Calculated properties

[r2SCAN+rVV10] Ta2SiCS4 [P-3m1]: calculated band gap Eg = 0.00 eV
[DD-RSH-CAM with spin-orbit coupling] InLiS2 [Pna21]: calculated band gap Eg = 4.09 eV; vs experimental value: band gap = 3.57 eV (298 K)